Within r2SCAN, the point defect In<sub>Ni</sub> (6-fold site) in La<sub>2</sub>Ni<sub>2</sub>O<sub>5</sub> (space group C2/c) (site fraction 1/8) is found to have a theoretical widest DOS gap near the Fermi level E<sub>F</sub> of 0.623 eV and a theoretical energy gap between occupied and unoccupied states of 0.000 eV. Within HSE06, the neutral point defect V<sub>Se</sub> (site 1 of 3) in ZnGa<sub>2</sub>SSe<sub>3</sub> (space group P1) (supercell of 35 atoms) is found to have a theoretical widest DOS gap near the Fermi level E<sub>F</sub> of 2.609 eV and a theoretical energy gap between occupied and unoccupied states of 2.609 eV. Within RS-DDH, Hf substituting for Pb in tetragonal PbTiO3 (space group P4mm) (1 in 8) is found to have a theoretical widest DOS gap near the Fermi level E<sub>F</sub> of 3.084 eV. The point defect Se<sub>O</sub> (5-fold site) in Sr<sub>2</sub>MgTeO<sub>6</sub> (space group C2/m) (site fraction 1/24) was studied in HISS, where its theoretical widest DOS gap near the Fermi level E<sub>F</sub> equals 4.746 eV and its theoretical energy gap between occupied and unoccupied states equals 4.746 eV. Within SOGGA11, Mg3HgTe4 (space group P-43m) is found to have a theoretical widest DOS gap near the Fermi level E<sub>F</sub> of 1.833 eV and a theoretical energy gap between occupied and unoccupied states of 1.833 eV. Within HSE06, Ti substituting for W in 2H-WTe2 (space group P63/mmc) (5.56% Ti) is found to have a theoretical widest DOS gap near the Fermi level E<sub>F</sub> of 0.746 eV and a maximum site-projected spin moment of 0.253 μB. Measurements on WTe2 (1T') find a band gap of 0.06 eV (monolayer, film, epitaxial, approximate, spin-orbit gap, STS and ARPES). The point defect Sc<sub>Hf</sub> in Sr<sub>2</sub>HfSnO<sub>6</sub> (space group P2<sub>1</sub>/c) (site fraction 1/4) was studied in HSE06, where its theoretical widest DOS gap near the Fermi level E<sub>F</sub> equals 5.579 eV, its theoretical energy gap between occupied and unoccupied states equals 0.000 eV, its net μ<sub>spin</sub> per cell equals 1 μB and its maximum site-projected spin moment equals 0.121 μB. Within HSE06, the point defect As<sub>N</sub> (next to 4 In and 2 Sc) in YSc<sub>3</sub>In<sub>2</sub>N<sub>6</sub> (space group P2/m) (site fraction 1/12) is found to have a theoretical widest DOS gap near the Fermi level E<sub>F</sub> of 1.361 eV and a theoretical energy gap between occupied and unoccupied states of 1.361 eV. The point defect Y<sub>Sc</sub> in LaScB<sub>2</sub>O<sub>6</sub> (space group R-3) (site fraction 1/4) was studied in HSE06, where its theoretical widest DOS gap near the Fermi level E<sub>F</sub> equals 6.569 eV and its theoretical energy gap between occupied and unoccupied states equals 6.569 eV. Within HSE06, the neutral point defect V<sub>Cd</sub> (site 1 of 2) in ordered Mg<sub>0.5</sub>Cd<sub>0.5</sub>S (space group R3m) (supercell of 32 atoms) is found to have a theoretical widest DOS gap near the Fermi level E<sub>F</sub> of 2.094 eV, a theoretical energy gap between occupied and unoccupied states of 0.160 eV, a net μ<sub>spin</sub> per cell of 2 μB and a maximum site-projected spin moment of 0.439 μB. H<sub>4</sub>Mn<sub>2</sub>P<sub>2</sub>SO<sub>9</sub> (space group P1) (small pair separation) was studied in HSE06 (remark: not the ground state), where its theoretical widest DOS gap near the Fermi level E<sub>F</sub> equals 1.675 eV, its theoretical energy gap between occupied and unoccupied states equals 1.675 eV, its net μ<sub>spin</sub> per cell equals 16 μB and its maximum site-projected spin moment equals 3.551 μB. Within r2SCAN, chalcopyrite AGS is found to have a theoretical widest DOS gap near the Fermi level E<sub>F</sub> of 1.497 eV and a theoretical energy gap between occupied and unoccupied states of 1.497 eV. Measurements on it find a band gap of 2.73 eV. The neutral point defect V<sub>Se</sub> in CdZn<sub>2</sub>S<sub>2</sub>Se (space group P6<sub>3</sub>mc) (supercell of 48 atoms) was studied in r²SCAN+D4, where its theoretical widest DOS gap near the Fermi level E<sub>F</sub> equals 1.704 eV and its theoretical energy gap between occupied and unoccupied states equals 1.704 eV. Within RS-DDH, the point defect Mo<sub>Ta</sub> in Y<sub>3</sub>TaO<sub>7</sub> (space group Cmcm) (site fraction 1/4) (remark: doubtful) is found to have a theoretical widest DOS gap near the Fermi level E<sub>F</sub> of 2.742 eV. The point defect Mg<sub>Sc</sub> (site 2 of 2) in YSc<sub>2</sub>GaN<sub>4</sub> (space group Pm) (site fraction 1/8) was studied in B3LYP (remark: doubtful: the moment doesn't fit the electron count, so bands are partly filled on this k-mesh), where its theoretical widest DOS gap near the Fermi level E<sub>F</sub> equals 2.295 eV, its theoretical energy gap between occupied and unoccupied states equals 0.000 eV, its net μ<sub>spin</sub> per cell equals 0.750 μB and its maximum site-projected spin moment equals 0.168 μB. Within DD-r²SCANH, a neutral F vacancy (site 3 of 3) in InCrGaF6 (space group C2) (27-atom cell) is found to have a theoretical widest DOS gap near the Fermi level E<sub>F</sub> of 4.540 eV, a theoretical energy gap between occupied and unoccupied states of 4.540 eV, a net μ<sub>spin</sub> per cell of 11 μB and a maximum site-projected spin moment of 3.391 μB. Ge substituting for Ga in AgCd2GaSe4 (space group I-42m) (1 in 5) was studied in RS-DDH, where its theoretical widest DOS gap near the Fermi level E<sub>F</sub> equals 0.630 eV and its maximum site-projected spin moment equals 0.077 μB. Experimentally, undoped AgCd2GaSe4 (phase not stated) has a band gap of 1.7 eV (293 K, approximate value). Ca<sub>6</sub>GeO<sub>8</sub> (space group Fm-3m) was studied in rMS-RPBEl, where its theoretical widest DOS gap near the Fermi level E<sub>F</sub> equals 3.240 eV and its theoretical energy gap between occupied and unoccupied states equals 3.240 eV. A neutral O vacancy (next to 1 Nb) in NbVO5 (space group P4/nmm) (28-atom cell) was studied in N12-SX, where its theoretical widest DOS gap near the Fermi level E<sub>F</sub> equals 3.079 eV and its theoretical energy gap between occupied and unoccupied states equals 0.000 eV. Within RS-DDH, YDS (space group P2<sub>1</sub>/m) is found to have a theoretical widest DOS gap near the Fermi level E<sub>F</sub> of 8.481 eV and a theoretical energy gap between occupied and unoccupied states of 8.481 eV. The point defect N<sub>O</sub> in Cs<sub>4</sub>RuO<sub>4</sub> (space group I4/m) (site fraction 1/16) was studied in HSE06 (remark: not the ground state), where its theoretical widest DOS gap near the Fermi level E<sub>F</sub> equals 1.950 eV, its theoretical energy gap between occupied and unoccupied states equals 1.950 eV, its net μ<sub>spin</sub> per cell equals 7 μB and its maximum site-projected spin moment equals 1.184 μB. Within r²SCAN+D3(BJ), a neutral S-on-Sn antisite in TiSnS2Se2 (space group P-3m1) (54-atom cell) is found to have a theoretical widest DOS gap near the Fermi level E<sub>F</sub> of 0.227 eV and a theoretical energy gap between occupied and unoccupied states of 0.227 eV. Within LDA, PbSnSe<sub>2</sub> (space group P-1) (remark: doubtful: the k-points may have missed a band edge, or a crossing of bands) is found to have a theoretical widest DOS gap near the Fermi level E<sub>F</sub> of 0.299 eV and a theoretical energy gap between occupied and unoccupied states of 0.299 eV. A sheet of NbW<sub>2</sub>Mo<sub>2</sub>S<sub>10</sub> was studied in HSE06, where its theoretical widest DOS gap near the Fermi level E<sub>F</sub> equals 1.734 eV and its theoretical energy gap between occupied and unoccupied states equals 0.000 eV.